Calculated properties

compound & space group & system & method & remark & EA [eV] & measured \\
\hline
Ti$_2$InN$_3$(10$\bar{1}$0) surface & P$\bar{3}$m1 & 5.3 Å film & DFT-PBE & - & 4.56 & - \\
Si5C3 & Cm & (010) surface, 6.4 Å film & DFT-PBEsol & - & 4.77 & - \\
TaVO$_5$(010) surface & P2$_1$/m & 3.7 Å film & DFT-PBE & - & 5.00 & - \\
chalcopyrite AgInTe$_2$(110) surface & - & 4.5 Å film & DFT-PBEsol & - & 3.85 & - \\
NaAlSi(100) surface & P4/nmm & 16.4 Å film & DFT (r2SCAN) & - & 3.39 & - \\
Pb3Se2Te & Immm & (100) surface, 8.9 Å film & LAK & - & 3.60 & - \\
HfSSe & R3m & sheet, 2 layers & PBE0@PBE & doubtful & 5.21 & - \\
rhombohedral CrBr$_3$ & - & isolated sheet, 1 layer & TPSS & - & 4.62 & - \\
alpha-cristobalite GeO$_2$(001) surface & P4$_1$2$_1$2 & 7.2 Å film & PBE+D3(BJ) & - & 5.56 & - \\
ordered ZnS$_{0.5}$Se$_{0.5}$(010) surface & Cm & 3.9 Å film & DFT (LDA) & - & 2.86 & - \\
BN & P$\bar{6}$m2 & isolated sheet, 2 layers & rVV10 & doubtful & 1.42 & BN (cubic, F-43m): electron affinity = -0.3 eV \\
ordered In$_{0.4}$Ga$_{0.2}$Al$_{0.4}$P(010) surface & Cm & 4.0 Å film & DFT (r2SCAN) & - & 3.65 & - \\
chalcopyrite MgGeP$_2$(110) surface & - & 8.2 Å film & DFT-PBE & - & 4.36 & - \\
Mg$_5$ZnO$_6$(100) surface & C2/m & 6.3 Å film & DFT (r2SCAN) & - & 1.58 & - \\
Ba2YTaO6 & Fm-3m & (110) surface, 8.9 Å film & DFT (r2SCAN) & - & 2.79 & - \\
Ga2Al2P3Cl3 & - & (100) film, about 10 Å thick (on the ordered crystal's own axes), with As for the outermost P & HSE06@PBE & - & 3.73 & - \\
Sc2Ge2S5 & P-3m1 & sheet, 1 layer & rev-vdW-DF2 & - & 5.21 & - \\
1T-HfS2 & P-3m1 & sheet, 3 layers & rev-vdW-DF2 & - & 5.34 & - \\
chalcopyrite BeSnAs$_2$(110) surface & - & 15.8 Å film & PBEsol+D3(BJ) & - & 4.57 & - \\
AgAlO2 & P63/mmc & (11-20) surface, 7.2 Å film & PW91 & - & 3.69 & - \\
GaP & R-3m & (0001) surface, 6.3 Å film & DFT (LDA) & - & 3.35 & GaP (F-43m): electron affinity = 4 eV (300 K) \\
InGaPSb & P3m1 & (11-20) surface, 6.3 Å film & DFT-PBEsol & - & 4.69 & - \\
PbSnO$_2$ & P2$_1$/m & isolated sheet, 2 layers & HSE06@PBE & - & 2.70 & - \\
chalcopyrite AgGaS$_2$(110) surface & - & 6.1 Å film & PW91 & - & 4.13 & - \\